Computed values

Crystal, Space group, Case, Theory, Maximum atom-resolved spin moment [μ_B]
trigonal LaCeO3 (lanthanum cerium oxide), "P3m1, #156", +2.4% biaxial strain in the (0001) plane, PBEsol+D3(BJ), 0.792